Simulation summary

transition-state theory on ωB97M-V//r²SCAN+rVV10 gives the reaction [C4H10O3P]* + Ru(tmm)(CO)3 → [C4H10O3P]Ru(tmm)(CO)2* + CO (Ru(tmm)(CO)3 = tricarbonyl(trimethylenemethane)ruthenium) at a full inhibitor layer of butylphosphonic acid (bound by BuPO3H2 + OH* → PC4H10O3* + H2O; 3.4 per nm²) on amorphous SiO2 surface bearing 4.1 OH groups per nm² (1.45 nm² cell, gas at 10 Pa) (remark: not checked against measurements; an unconfirmed saddle; one patch of a glass that a learned potential made; the slab has a lower form; with estimated vibrations) a log10 of the net rate per site in s⁻¹ at 150 °C, ignoring competing reactions of -13.4, a log10 of the net rate per site in s⁻¹ at 250 °C, ignoring competing reactions of -11.2 and a log10 of the net rate per site in s⁻¹ at 350 °C, ignoring competing reactions of -9.6.